DFT results

| crystal | symmetry | theory | result |
|---|---|---|---|
| C3H16N2O8P2 | C2/c | r2SCAN+rVV10 shifted to the HSE06 gap | n(589 nm) at 22° from c 1.56; n$_b$(589 nm) 1.58; refractive index at 589 nm in a direction 15° from the a axis 1.58 |
| Cs2Cu2PaS4 | C2/m | r2SCAN+rVV10 shifted to the HSE06 gap | n$_b$(589 nm) 1.25; refractive index at 589 nm nearly normal to the ab plane 2.13; refractive index at 589 nm in a direction 4° from the a axis 2.52 |
| SrZnS2 | Pnma | r2SCAN shifted to the HSE06 gap | refractive index n$_a$ at 589 nm 2.25; n$_b$(589 nm) 2.27; n$_c$(589 nm) 2.24 |
| C11H11NO2 | P21 | r2SCAN+rVV10 shifted to the HSE06 gap | n$_b$(589 nm) 1.69; refractive index at 589 nm in a direction 43° from the a axis 1.76; n(589 nm) at 29° from c 1.85 |
| orthorhombic Cs$_2$P$_3$ | Fddd, orthorhombic | r2SCAN+rVV10 shifted to the HSE06 gap | refractive index n$_a$ at 589 nm 4.45; n$_b$(589 nm) 2.87; n$_c$(589 nm) 2.34 |
| monoclinic Pd$_4$SrP$_6$ | C2/c, monoclinic | r2SCAN shifted to the HSE06 gap | n(589 nm) at 41° from c 4.32; refractive index at 589 nm in a direction 41° from the a axis 4.65; n$_b$(589 nm) 5.06 |
| tetragonal SnCs$_2$Br$_5$F | I4mm, tetragonal | r2SCAN+rVV10 shifted to the HSE06 gap | RI at 589 nm (polarization ⊥ c) 1.88; n$_c$(589 nm) 1.83 |
| C18H14N2 | Pc | r2SCAN+rVV10 shifted to the HSE06 gap | refractive index at 589 nm in a direction 50° from the a axis 1.76; n(589 nm) at 30° from c 1.99; n$_b$(589 nm) 2.01 |
| monoclinic IrTlP$_2$S$_7$ | C2, monoclinic | r2SCAN shifted to the HSE06 gap | refractive index at 589 nm normal to the ab plane 2.48; n$_b$(589 nm) 2.65; refractive index n$_a$ at 589 nm 2.81 |
| trigonal CuRaLiF$_6$ | P312, trigonal | r2SCAN shifted to the HSE06 gap | RI at 589 nm (polarization ⊥ c) 1.58; n$_c$(589 nm) 1.59 |
| monoclinic CdK$_2$SeS | P2$_1$/m, monoclinic | r2SCAN+rVV10 shifted to the HSE06 gap | n(589 nm) at 37° from c 2.11; refractive index at 589 nm in a direction 43° from the a axis 2.19; n$_b$(589 nm) 2.25 |
| trigonal MoNpNiO$_6$ | P-31c, trigonal | r2SCAN+U shifted to the HSE06 gap | RI at 589 nm (polarization ⊥ c) 2.90; n$_c$(589 nm) 3.36 |
| monoclinic Al$_2$Se$_3$ (aluminum selenide) | P2$_1$/c, monoclinic | r2SCAN+rVV10 shifted to the HSE06 gap | refractive index at 589 nm nearly normal to the ab plane 2.37; n$_b$(589 nm) 2.40; refractive index at 589 nm in a direction 9° from the a axis 2.42 |
| monoclinic ThAg$_2$Tl$_2$S$_4$ | C2/m, monoclinic | r2SCAN+rVV10 shifted to the HSE06 gap | n$_b$(589 nm) 2.99; n(589 nm) at 27° from c 3.01; refractive index at 589 nm in a direction 49° from the a axis 3.07 |
| monoclinic CeCs$_2$P$_2$S$_7$ | C2, monoclinic | r2SCAN+rVV10 shifted to the HSE06 gap | n(589 nm) at 28° from c 1.93; n$_b$(589 nm) 2.00; refractive index at 589 nm in a direction 17° from the a axis 2.03 |
| triclinic AgLiH$_2$F$_8$ | P-1, triclinic | r2SCAN+rVV10 shifted to the HSE06 gap | refractive index at 589 nm in a direction 33° from the a axis 1.85; index of refraction at 589 nm along a principal axis tilted 31° from b 1.89; refractive index at 589 nm nearly normal to the ab plane 1.95 |